Computed values

Within DFT-r2SCAN, the coincidence interface of Ir(111) with Ti(0001) (matched at 16:13 surface cells, rotated by 13.9°, Ti strained by 2.7% and 2.7%) (remark: not checked against measurements; an idealized interface; the interface's composition is only metastable) is found to have a work of separation for cleavage within the Ir, with its interfacial layer left attached of 3.47 J/m^2.

the coincidence interface of Ir(111) with bcc Ta(110) (matched at 6:5 surface cells, rotated by 19.5°, Ta strained by 0.8% and -1.3%) was studied in r2SCAN+rVV10 (remark: not checked against measurements; an idealized interface), where its work of separation for cleavage within the Ir, with its interfacial layer left attached equals 4.54 J/m^2.